Computed values

Task: estimate the PET-MAD-S 1.6 (machine-learned potential) result for SSe$_{5}$Zn$_{6}$ in #156 (remark: without LO-TO splitting).
Answer: highest optical phonon frequency at Γ 315 cm-1

Task: estimate the DFT-PBE result for C$_{2}$SiZr in #156 (remark: without LO-TO splitting).
Answer: highest optical phonon frequency at Γ 828 cm-1

Q: What does MACE-MPA-0 (machine-learned potential) give for KScHf2O6 in Amm2 (remark: without LO-TO splitting)?
A: The highest optical phonon frequency at Γ is 782 cm-1.

Task: estimate the PET-OMat-S (machine-learned potential) result for CCrNNb in #160 (remark: without LO-TO splitting).
Answer: highest optical phonon frequency at Γ 645 cm-1